Simulation summary

transition-state theory on rev-vdW-DF2//r2SCAN+rVV10 gives the reaction AlCl3(g) → AlCl2* + Cl* (dissociative adsorption; the two halves go to the two atoms of one dimer) at whichever two nearby dimer atoms give the lowest path (bare Ge and bare Ge) on clean Ge(001) 2×1 (2.56 nm² cell) (remark: r2SCAN+rVV10 missed its lab check on barriers; the saddle may be that of another motion) a log10 of the rate constant of crossing the barrier in s⁻¹ (from the adsorbed state, 300 °C) of 8.3, a log10 of the rate constant of crossing the barrier in s⁻¹ (from the adsorbed state, 400 °C) of 8.9 and a log10 of the rate constant of crossing the barrier in s⁻¹ (from the adsorbed state, 500 °C) of 9.4.
rev-vdW-DF2 gives one Mg_Si substitutional defect in the outermost atomic plane of the C49-TiSi2(021) surface with Si termination (axes a < c < b) (remark: this method missed its lab check on pure metals; the real surface would probably be partly covered by its own adatoms; metastable, as the impurity lies lower away from the site) a substitution energy (Mg taken from solid Mg, Si returned to solid Si) of 0.05 eV and a segregation energy (from the like site 5.4 Å deep, negative if this site is favored) of -1.23 eV.
r²SCAN gives antipolar orthorhombic (Pbca) Hf0.5Zr0.5O2 with Se on 6.25% of the anion sites (stress-free, one quasi-random Hf16Zr16O60Se4 cell) (remark: not checked against measurements; the antipolar phase is strongly distorted) an energy relative to the polar Pca21 phase of -21.6 meV per formula unit.
r2SCAN-D4//ωB97X-D3(BJ) gives the ligand redistribution BBr3(g) + BCl3(g) → BBr2Cl(g) + BBrCl2(g) (remark: not checked against measurements) a reaction enthalpy at 298 K of 0.3 kJ/mol.
ωB97X-D3(BJ) gives the product complex (PC) for the silylation Ga(CH3)3(g) + Si2Cl6(g) → Ga(SiCl3)(CH3)2(g) + SiCl3CH3(g) (singlet) an entropy at 298 K and 1 bar relative to the separated reactants of -160.6 J/(mol K), a Ga-Cl distance (additional bond between the two reactants) of 2.70 Å, a Ga-Cl Mayer bond order (additional bond between the two reactants) of 0.21 and a total Hirshfeld charge on the first reactant's atoms of 0.01 e.
r2SCAN-D4/SMD//B3LYP-D4 gives the Si-O bond-breaking step in wet etching of low-k OSG (modeled by the Si(CH3)(OH)2-OSiH3 cluster) by aqueous F⁻ (no further explicit waters, etchant at 1 mol/L, associative path) (remark: this method missed its lab check; with so few waters the barrier may be far off) a Gibbs energy barrier at 25 °C (largest rise from the reactants or any minimum reached first) of 35.5 kJ/mol and a log10 of the Eyring rate per bond in s⁻¹ (25 °C, 1 mol/L of etchant) of 6.6.
r2SCAN+rVV10 gives a top Pb atom (originally bonded to 7 F) carrying 2 PMe3 on (111) surface of β-PbF2 (1.35 nm² cell) (remark: a state may be metastable; crowded by its periodic images) a Bader charge of the Pb atom of 1.24 e, a total Bader charge of the ligands of 0.38 e, an outward displacement of the Pb atom of 3.18 Å, a length of the Pb atom's shortest bond to the surface of 2.27 Å and a number of the Pb atom's remaining bonds to the surface of 1.
PBEsol on HSE06 geometries gives the Te_O defect in monoclinic ZrO2 [No. 14] (charge -1, spin 1/2, on the O site with 3 Zr at a mean 2.09 Å, about C1 symmetry, nucleus: Zr with 7 O at 2.04 to 2.39 Å and 1 Te at 3.41 Å, 4.12 Å from the atom with the most spin) (remark: not checked against measurements) a quadrupole coupling eQVzz/h of ⁹¹Zr of 30.1 MHz.
DD-PBE0 on HSE06 geometries gives the Ag_i defect in alpha-Al2O3 [No. 167] (charge 0, spin 1/2, about C3 symmetry, nucleus: Al with 3 O at 1.78 Å and 1 Ag at 2.17 Å, with the most spin) (remark: this charge is never the stable one; the isotropic part lacks core polarization) an isotropic ²⁷Al hyperfine coupling a of 1340 MHz and an axial ²⁷Al hyperfine coupling b (A∥ = a + 2b) of 37.5 MHz.
RPBE on r2SCAN geometries gives In substituting for Ni in amorphous Ni50Zr50 (mean over sites) (remark: not checked against measurements; a learned potential made the glass; only 1 site gave a value; sites were chosen for an easy hop of the host's atom) a binding energy to a neighbouring Ni vacancy (positive if they attract) of 0.19 eV and a barrier to hop into a neighbouring Ni vacancy of 0.32 eV.
HSE06 on r2SCAN geometries gives an O atom (bonded to 3 Ga; 3.50 Å from the defect) at an O vacancy (charge 0; the missing O was bonded to 2 Ga and 2 Zn; nearest metals Zn at 2.1 Å, Ga at 2.2 Å, Ga at 2.2 Å, Zn at 2.3 Å and Ga at 3.5 Å) in amorphous oxide of Ga and Zn in the atomic ratio 2:1 (remark: such values missed their lab check; a learned potential made the glass) a quadrupole coupling C_Q of ¹⁷O of 6.60 MHz.
r²SCAN predicts that GaSb [No. 216] (in tension along [211], other stresses relaxed) has a shortest Ga-Sb distance (among the unstrained crystal's neighbours, at the highest stress) of 2.65 Å and a longest Ga-Sb distance (among the unstrained crystal's neighbours, at the highest stress) of 3.04 Å.